Calculated properties

Ge2SiC (P-6m2) by GFN1-xTB (tight binding) (remark: doubtful: it relaxed to a cell whose proportions differ from the given one's by over 8%) → volume 26.4 Å³ per atom
CuW3 (Fm-3m) by PW91 → volume 15.3 Å³ per atom
Cr2O7SiZn2 (P-42_1m) by PBE+U → volume 13.4 Å³ per atom
AlCHfNb (P-6m2) by SevenNet-l3i5 (machine-learned potential) → volume 15.8 Å³ per atom